First-principles data

| formula | symmetry | system | method | remark | result | lab value |
|---|---|---|---|---|---|---|
| AuCa₂O₂Cl | R3̄m, No. 166 | +2% biaxial strain in the (0001) plane | r²SCAN | - | V/N 19.4 Å3/atom | - |
| Bi₂MnS₄ | C2/m, No. 12 | spins ferromagnetic | r²SCAN | - | V/N 24.0 Å3/atom | - |
| Y4H11F | Cm | - | r2SCAN+D3(BJ) | - | V/N 9.7 Å3/atom | - |
| ZnO | P3m1 | +2.4% uniaxial strain along [11-20] | PBEsol | - | conduction-band effective mass 0.12 m₀ | unstrained ZnO (P63mc): electron mass 0.26 m_e |
| Ag | Fm3̄m, No. 225 | -0.75% biaxial strain in the (110) plane | r2SCAN+D3(BJ) | - | N(E) within ~0.2 eV of EF 0.256 states/eV per atom; mean Fermi speed 14.75 10⁵ m/s | - |
| Lu₄Cu₄Se₇S | Imm2, No. 44 | - | LDA+U | - | calculated smallest valence-to-conduction band gap at the same k-point 1.792 eV | - |
| Y2CoNi3Si4 | P-4m2 | +1.5% biaxial strain in the (100) plane, other dimensions held | r²SCAN | - | N(E) within ~0.2 eV of EF 0.400 states/eV per atom; spin polarization near EF 12.18 %; largest atomic spin magnetic moment 0.891 μ_B | - |
| TiHgCu₂S₄ | I4̄2m, No. 121 | +2.25% uniaxial strain along [100], other dimensions held | PBEsol | doubtful: the gap is so narrow that the bands may be inverted | conduction-band effective mass 0.64 m₀ | - |